First-principles data

## WMo3Se4Te4 (space group #25), neutral V_Se defect (next to 2 Mo and 1 W), 24-atom cell
r²SCAN+rVV10 results
average outward displacement of the defect's nearest neighbors: -0.067 angstrom
largest host-atom relaxation distance: 0.142 angstrom

## Cd7HgSe7Te (space group #156), neutral H_i defect, 48-atom cell
PBEsol results
calculated E_gap (HOMO-LUMO): 0.000 eV

## BaYPt2 (space group #123), (110) face, 10.1 Å film
MS-PBEl results
remark: doubtful
density of electronic states g(E) within roughly 0.2 eV on either side of the Fermi level: 0.475 states/eV per atom

## YClBr2 (space group #12)
r²SCAN+D3(BJ) results
mean interlayer d-spacing: 6.342 angstrom

## ZrW2O8 (space group #164), atomically thin sheet, 2 layers
rVV10 results
mean NN distance: 1.814 angstrom
geometric thickness (center to center of the outermost atoms): 12.89 angstrom
mean interlayer d-spacing: 5.886 angstrom

## BaCdBiF, (100)-oriented film, about 9 Å thick (on the ordered crystal's own axes), with P for the outermost Bi
r2SCAN results
electron affinity (EA): 1.73 eV

## Cd3ZnSe3Te (space group Cm), (010) surface, 8.6 Å film
HSE06 results
calculated energy band gap: 2.42 eV

## Sr2MnGaO5 (space group #46), neutral Ga_i defect, 36-atom cell, from the pure elements
PBEsol results
formation energy E_f: 2.35 eV

## CuZn2GaTe4 (space group #121), Se_Te defect, 1 in 20
r2SCAN results
substitutional energy: -0.38 eV

## hcp Sn (space group P63/mmc), (0001) surface, 16.0 Å film
HSE12 results
calculated energy band gap: 0.00 eV
lab value: bulk Sn (α (gray tin)): band gap 0.0 eV

## Pb6CdTe7 (space group #139), neutral Cd_Pb defect (site 1 of 3), 28-atom cell, from the pure elements
PBEsol results
formation energy E_f: 0.31 eV

## Hf4ZrSSe9 (space group #156), neutral V_Hf defect (site 1 of 4), 45-atom cell
rVV10 results
remark: doubtful: the moment doesn't fit the electron count, so bands are partly filled on this k-mesh
total spin moment ms of the cell: 1.753 μ_B
largest single-site spin moment (m_max): 0.213 μ_B

## Cu2GeS3 (space group #36), (010) face, 9.6 Å film
r²SCAN+rVV10 results
surface formation energy: 0.53 J m-2

## Pt2SSe3, Al_Pt defect (next to 6 Se) in a sheet, 1 in 12
HSE06 results
remark: doubtful
work function: 6.41 eV

## LiTl2TiCl6 (space group #164), (10-10) face, 11.9 Å film
MS-PBEl results
valence band maximum below the vacuum level: 4.50 eV

## Mn2CuAs2O8 (space group P-1), neutral O vacancy (site 2 of 4), 26-atom cell
PBEsol results
calculated width of the largest electronic gap close to EF: 0.456 eV
calculated E_gap (HOMO-LUMO): 0.000 eV